Simulation summary

Formula & Space group & Case & Theory & Result \\
\hline
tetragonal MgIn$_3$(100) surface & #139 & slab thickness = 4.6 Å & PBE+D3(BJ) & work function φ 3.94 eV \\
rhombohedral ordered Mg$_{0.2}$Cd$_{0.2}$Zn$_{0.6}$Se(11-20) surface & #160 & slab thickness = 8.2 Å & DFT (PBEsol) & CBM depth below vacuum 3.91 eV \\